Computed values

ScNiP (Pnma) by WC → average DOS within approximately ±0.4 eV of the Fermi level 0.283 states/eV per atom
Fe2CoGe (F-43m), ruthenium incorporated on the iron sublattice (Ru_Fe) (next to 4 Co and 4 Fe), 1-in-16 replacement by r²SCAN → average DOS within approximately ±0.4 eV of the Fermi level 0.620 states/eV per atom, near-EF spin polarization -35.02 %, total spin moment per cell 46.44 μ_B, largest local spin magnetic moment μ_spin 2.874 μ_B
Hf2ZrFe4Ge4 (C2/m) by PBEsol → average DOS within approximately ±0.4 eV of the Fermi level 0.862 states/eV per atom, near-EF spin polarization -33.44 %, largest local spin magnetic moment μ_spin 1.368 μ_B
Ti2GaC MAX phase (P63/mmc), antimony incorporated on the gallium sublattice (Sb_Ga), 1-in-8 replacement by HSE06 → average DOS within approximately ±0.4 eV of the Fermi level 0.247 states/eV per atom
Ca2Pt3InAl4 (P-4m2) by PBEsol → average DOS within approximately ±0.4 eV of the Fermi level 0.461 states/eV per atom
PdCuAl2 (Fm-3m), nickel incorporated on the palladium sublattice (Ni_Pd), 1-in-8 replacement by r2SCAN+rVV10 → average DOS within approximately ±0.4 eV of the Fermi level 0.196 states/eV per atom
Hf2TaIr (P4/mmm), neutral iridium vacancy defect (Vac_Ir), cell size N_atoms = 32 by mBEEF → average DOS within approximately ±0.4 eV of the Fermi level 0.878 states/eV per atom
MnCo4In3 (C2/m) by HISS → average DOS within approximately ±0.4 eV of the Fermi level 0.322 states/eV per atom, near-EF spin polarization -47.79 %, largest local spin magnetic moment μ_spin 4.151 μ_B
RhCo6Pd (Amm2) by PBEsol → average DOS within approximately ±0.4 eV of the Fermi level 0.974 states/eV per atom, near-EF spin polarization -34.27 %, largest local spin magnetic moment μ_spin 1.722 μ_B
LaAgSb2 (P4/nmm) by PBEsol (remark: doubtful) → average DOS within approximately ±0.4 eV of the Fermi level 0.287 states/eV per atom
Sn3Si5C6Ge2 (R3m) by HISS → average DOS within approximately ±0.4 eV of the Fermi level 0.087 states/eV per atom
Zr6PtGe2 (P31m), neutral platinum self-interstitial (Pt_i), cell size N_atoms = 27 by HSE06 → average DOS within approximately ±0.4 eV of the Fermi level 0.637 states/eV per atom
Sr2Zn5Sn3 (Cmm2), barium incorporated on the strontium sublattice (Ba_Sr) (next to 4 Sn and 12 Zn), 1-in-6 replacement by HSE06 → average DOS within approximately ±0.4 eV of the Fermi level 0.235 states/eV per atom
ZrSnS2Se2 (P-1), Al substituting for Sn, 1 in 4 by rVV10 → average DOS within approximately ±0.4 eV of the Fermi level 0.378 states/eV per atom
Ta2NbSi2 (P4/mbm) by WC → average DOS within approximately ±0.4 eV of the Fermi level 0.564 states/eV per atom
Ti3Ni (Pm-3n) by PBEsol → average DOS within approximately ±0.4 eV of the Fermi level 1.302 states/eV per atom